Simulation summary

- CoNiO$_2$ (R-3m): PBEsol energy of formation -0.94 eV per atom
- Al$_2$O$_6$SrZr (R32): PBE (remark: doubtful: it includes the strain energy of another functional's geometry) energy of formation -2.99 eV per atom
- InRbS$_2$ (I-42d): PBEsol energy of formation -0.92 eV per atom
- PtNiCu3 (P3m1): LDA (remark: doubtful: it includes the strain energy of another functional's geometry) energy of formation 0.26 eV per atom
- TiYAl2O6 (R32): MACE-MPA-0 (machine-learned potential) energy of formation -3.13 eV per atom
- Al$_2$NbPt (Pmc2$_1$): PBEsol energy of formation -0.50 eV per atom
- C$_6$GeSi$_6$Sn (R3m): PBE energy of formation 0.16 eV per atom
- BiVSe4 (Cmcm): PBEsol energy of formation -0.29 eV per atom
- CrMoN$_2$ (P-3m1), P-3m1 site ordering, fraction of unlike pairs = 62%: LDA (remark: doubtful: the cells may differ in a second way, such as a distortion that only some of them made, so their differences needn't come from the stated change) energy of formation -0.89 eV per atom
- Si$_4$Ti$_3$V (Pmmm): PW91 (remark: doubtful: it includes the strain energy of another functional's geometry) energy of formation -0.43 eV per atom
- InN$_3$Y$_2$ (C2/m): PET-OMat-S (machine-learned potential) energy of formation -1.11 eV per atom
- SnReSeTe3 (P3m1): r²SCAN+rVV10 (remark: doubtful: it includes the strain energy of another functional's geometry) energy of formation 0.07 eV per atom
- Hf$_2$KO$_6$Sc (P4/mmm): SevenNet-0 (machine-learned potential) energy of formation -3.01 eV per atom
- AlLuO$_8$Ta$_2$ (P2): WC (remark: doubtful: it includes the strain energy of another functional's geometry) energy of formation -3.08 eV per atom
- Al$_4$As$_3$BSb$_2$ (R3m): PBE (remark: doubtful: it includes the strain energy of another functional's geometry) energy of formation -0.07 eV per atom
- TaGe (P63/mmc): PBE energy of formation 0.38 eV per atom
- Al$_7$Pd$_3$ (Im-3m): r2SCAN (remark: doubtful: it includes the strain energy of another functional's geometry) energy of formation -0.54 eV per atom
- AlGa$_2$InTe$_4$ (P3m1): PBE+D3(BJ) energy of formation -0.29 eV per atom
- AlAs$_3$GaIn (Cm): PBEsol energy of formation -0.31 eV per atom
- Hf$_2$O$_6$PbSr (P4/mmm): PBEsol energy of formation -2.96 eV per atom
- NbO$_4$Zr (Pmc2$_1$): PBE energy of formation -2.91 eV per atom
- SrZrO3 (P4/mbm): LAK (remark: doubtful: it includes the strain energy of another functional's geometry) energy of formation -3.64 eV per atom [expt.: SrZrO3 (Pnma): formation enthalpy -1767.3 kJ/mol, or -3.6634 eV/atom (298 K)]
- AlGa$_6$Sb$_7$ (Cm): SCAN (remark: doubtful: it includes the strain energy of another functional's geometry) energy of formation -0.15 eV per atom
- Al$_2$Mo (I4/mmm): PET-MAD-S 1.6 (machine-learned potential) energy of formation -0.17 eV per atom
- Ge$_3$Sn (R3m): LAK energy of formation 0.06 eV per atom
- MoReS$_4$ (P-3m1): rVV10 (remark: doubtful: it includes the strain energy of another functional's geometry) energy of formation -0.62 eV per atom
- CSiTaV (R3m): r2SCAN energy of formation -0.41 eV per atom
- GeSe$_2$Sn (Pmc2$_1$): rVV10 energy of formation -0.36 eV per atom
- Ge$_4$SiTa$_3$ (P-43m): r2SCAN energy of formation 0.85 eV per atom
- CaO$_2$TeTi (P3m1): r2SCAN (remark: doubtful: it includes the strain energy of another functional's geometry) energy of formation -2.50 eV per atom
- C$_2$GeSi$_2$Sn (P3m1): PET-OMat-S (machine-learned potential) (remark: doubtful: it includes the strain energy of another functional's geometry) energy of formation 0.09 eV per atom
- Li2Zn2GaSb (R3m): LDA energy of formation -0.23 eV per atom